DFT results

Zn3Mn2Ta6O20 (P1)
functional: r²SCAN+U
shear elastic modulus: 60 GPa
E-modulus: 159 GPa

Fe4Ni5Al10 (#83)
functional: r2SCAN
shear elastic modulus: 92 GPa
E-modulus: 224 GPa

Ca5Ag3 (#140)
functional: r²SCAN+rVV10
shear elastic modulus: 14 GPa
E-modulus: 36 GPa

V2MnB2 (#127)
functional: r2SCAN
shear elastic modulus: 233 GPa
E-modulus: 553 GPa

CaAuTlIn (#51)
functional: r2SCAN
shear elastic modulus: 22 GPa
E-modulus: 57 GPa

RbZr4Cl5 (#11)
functional: r²SCAN+rVV10
shear elastic modulus: 9 GPa
E-modulus: 23 GPa

Sc3Hf6Co8 (#139)
functional: r2SCAN
shear elastic modulus: 77 GPa
E-modulus: 190 GPa

RhAs (Pnma)
functional: r2SCAN
shear elastic modulus: 69 GPa
E-modulus: 182 GPa

Ti8VB18 (P6/mmm)
functional: PBEsol
shear elastic modulus: 267 GPa
E-modulus: 602 GPa

KLa3NiPtTe3 (#164)
functional: r²SCAN+D4
shear elastic modulus: 17 GPa
E-modulus: 45 GPa

Hf3ZrO8 (C2/c)
functional: r2SCAN
shear elastic modulus: 47 GPa
E-modulus: 131 GPa

Ca3PbCdS5 (#8)
functional: r2SCAN
shear elastic modulus: 35 GPa
E-modulus: 89 GPa

PdGaF7 (#14)
functional: r²SCAN+rVV10
shear elastic modulus: 29 GPa
E-modulus: 69 GPa

ScCoSi2 (#63)
functional: r2SCAN
shear elastic modulus: 50 GPa
E-modulus: 133 GPa

BeGaSiN3 (#9)
functional: r2SCAN
shear elastic modulus: 155 GPa
E-modulus: 377 GPa

4H-InN (#186)
functional: r2SCAN
shear elastic modulus: 56 GPa
E-modulus: 148 GPa